- Ru (P63/mmc), atomic O_ads on the (0001) face, unreconstructed, with the B step (close-packed, with a triangular microfacet), on the vicinal (01-19) surface with terraces 10.5 Å wide on average, between A and B steps in turn, one O per 8.1 Å of step, with O at the step, in an hcp hollow, bonded to 2 Ru of the terrace and 1 Ru of the step's edge: PBEsol (remark: not checked against measurements; on a coarse k-mesh; may be a saddle) relative energy ΔE with respect to the preferred site at the step 0.43 eV
- ZnClI → ZnI + Cl (gas phase): CCSD(T)//ωB97X-D3(BJ) (remark: not checked against measurements) 0 K bond dissociation energy 4.39 eV
- AlN (P63mc), wurtzite structure, in tension along [10-10], other stresses relaxed: r2SCAN transverse strain perpendicular to the loading direction and to [-12-10] at 1% tensile strain -0.2 %, transverse strain perpendicular to the loading direction and to [-12-10] at 2.5% tensile strain -0.5 %, transverse strain perpendicular to the loading direction and to [-12-10] at 5% tensile strain -1.2 %, transverse strain perpendicular to the loading direction and to [-12-10] at 7.5% tensile strain -1.9 %, transverse strain perpendicular to the loading direction and to [-12-10] at 10% tensile strain -2.8 %, transverse strain perpendicular to the loading direction and to [-12-10] at 12.5% tensile strain -3.8 %
- antiparallel bilayer of HfS2 on GaS midway between AbbA BaC and AbbA CbA stacking, sites lettered from the bottom, anions in capitals, strained to a common lattice: optB86b-vdW (remark: not checked against measurements) potential step ΔV (upper minus lower vacuum) -40.7 mV